First-principles data

compound & system & functional & remark & result \\
\hline
decomposition of the BO adsorbate to B and O adatoms on iridium (211) & - & r²SCAN+rVV10//rev-vdW-DF2 & the same calculation in rev-vdW-DF2 missed its lab check; the barrier may be too low, as DFT didn't follow the whole path & activation barrier from the adsorbed reactant 1.54 eV \\
freestanding WS$_{2}$ monolayer with adsorbed SiCl$_{4}$ & coverage 0.72 × 10¹⁴ cm⁻², molecular state & ωB97M-V//r²SCAN+rVV10 & not checked against measurements & adsorption energy (negative if bound) -0.48 eV \\